Computed values

Task: estimate the r2SCAN+rVV10 result for the Ag_i defect in tetragonal Mg3CdTe4 (space group P-4m2, tetragonal) (remark: may include the filling of a band).
Answer: binding energy (BE) of one additional Ag atom -2.05 eV

Q: What does r2SCAN+rVV10 give for interstitial Ag in KBS2 (space group R-3c)?
A: The binding energy (BE) of one additional Ag atom is -2.10 eV, the lattice volume expansion due to a single silver interstitial is 8.4 Å³ and the change in total cell magnetisation on addition of one silver atom is 1 μ_B.

Task: estimate the r2SCAN result for the Ag_i defect in cobalt triphosphide skutterudite.
Answer: binding energy (BE) of one additional Ag atom -1.97 eV, lattice volume expansion due to a single silver interstitial 6.1 Å³ and change in total cell magnetisation on addition of one silver atom 0.00 μ_B

Task: estimate the r2SCAN result for the Ag_i defect in alpha-zinc metaphosphate.
Answer: binding energy (BE) of one additional Ag atom -3.20 eV, lattice volume expansion due to a single silver interstitial 55.9 Å³ and change in total cell magnetisation on addition of one silver atom 0.99 μ_B